Computed values

Bi3GaS6 (Cmc21) by r2SCAN -> E_form -0.5 eV/atom
MgHg2Te3 (P3m1) by r2SCAN+rVV10 -> E_form -0.4 eV/atom
Sc3AlSi2 (Immm) by r2SCAN -> E_form -0.7 eV/atom
YNi4P2 (P42/mnm) by r2SCAN -> E_form -0.9 eV/atom
Bi2ZnO4 (P4/ncc) by r2SCAN -> E_form -1.3 eV/atom
potassium metaplumbate (K2PbO3) (P63/mcm) by r2SCAN -> E_form -1.4 eV/atom
Nb24Si48C (C222), spin polarisation off by r2SCAN -> E_form -0.5 eV/atom
TbHf15Ti16Al16 (P-3m1) by r2SCAN -> E_form -0.3 eV/atom